Calculated properties

formula	system	theory	remark	energy of mixing from As2Se3 and As2S3 as such sheets [meV/atom]
As4SeS5	sheet	PET-OMAD-S+D3(BJ) (machine-learned potential)	-	-2.150
As4Se3S3	sheet	WC	doubtful: it includes the strain energy of another functional's geometry	2.123